According to r²SCAN+rVV10, a shorted capacitor of wurtzite Ga0.67Sc0.33N (0001) between N-ended TaN(111) electrodes (8 cation planes thick, ordered alloy with zigzag chains of the rarer cation, rock-salt TaN strained to fit the film, abrupt single-domain model, planes counted from the interface that the polarization points away from) (remark: not checked against measurements; the electrode is strained by up to 6.5%; an electrode reconstructed) has a mean cation Bader charge in cation plane 7 of 1.70 e and a mean cation Bader charge in cation plane 8 of 1.72 e.
At the B2GP-PLYP-D3(BJ)//ωB97X-D3(BJ) level, the gas-phase dissociative electron attachment e⁻ + HNMe2 → NHMe + CH3⁻ (parent molecule: dimethylamine) (remark: not checked against measurements) shows a thermochemical threshold energy at 0 K of 3.39 eV.
At the PBE0-D3(BJ)//ωB97X-D3(BJ) level, gaseous PdCl (name: palladium monochloride) (remark: not checked against measurements) shows a vertical ionization energy of 9.71 eV, an adiabatic ionization energy of 9.67 eV, a vertical electron affinity of 1.88 eV, an adiabatic electron affinity of 1.89 eV and an anion vertical detachment energy of 1.94 eV.
According to HSE06 on r²SCAN geometries, an O atom (bonded to 1 In and 3 Zn; 3.45 Å from the defect) at interstitial H (charge -1; as a hydroxyl; nearest metals Zn at 2.5 Å, Zn at 2.5 Å, Zn at 2.5 Å, Zn at 2.6 Å and Zn at 3.1 Å) in amorphous In-Ga-Zn oxide (In:Ga:Zn = 1:1:4) (remark: such values missed their lab check; a learned potential made the glass; metals trap two of the electrons, and in HSE06 such forms are almost never as stable as charge +1) has a quadrupole coupling C_Q of ¹⁷O of 2.73 MHz.